Computed values

Task: estimate the r2SCAN+rVV10 result for Pb(111) on Ta2C(01−11) (anti-CdI2 structure).
Answer: W_sep 1.73 J m⁻², work of adhesion (limited to the metal's work of cohesion) 0.93 J m⁻², wetting angle 0 deg and interfacial distance 2.47 Å

Task: estimate the r2SCAN+rVV10 result for Pnma LaAsTe(101) on Fd-3m La2Hf2O7(110).
Answer: W_sep 0.65 J m⁻², shortest interatomic distance across the interface 2.20 Å and dipole potential step across the interface 1.28 eV